Simulation summary

clean TiN(100) surface, Mo(CO)6 adsorbed on a full inhibitor layer of acetic acid (bound by AcOH → C2H3O2* + ½ H2; 5.6 per nm²), less one molecule per cell,, 1.78 nm² periodic slab model / r2SCAN+rVV10 / shortest O–Ti distance between the molecule and the surface (O in the molecule, Ti in the surface) 2.22 Å / precursor Mo height relative to the top of the undisturbed layer (highest heavy atom) 0.8 Å / q_Bader of the adsorbed molecule -0.26 e